Calculated properties

Within PW91, ZrCd$_{2}$ (#227) is found to have an electronic DOS in a window of about ±0.2 eV centered on the Fermi energy of 1.350 states/eV per atom. Within LAK, B$_{2}$NAs (#156) is found to have an electronic DOS in a window of about ±0.2 eV centered on the Fermi energy of 0.012 states/eV per atom. Within WC, TiVO$_{4}$ (#119) (started as I-4m2) is found to have an electronic DOS in a window of about ±0.2 eV centered on the Fermi energy of 0.526 states/eV per atom, a degree of spin polarisation around E$_{F}$ of 95.74 % and a maximum spin magnetic moment on a single atom of 0.946 μ_B. Within LDA, simple cubic Sn (remark: doubtful) is found to have an electronic DOS in a window of about ±0.2 eV centered on the Fermi energy of 0.541 states/eV per atom.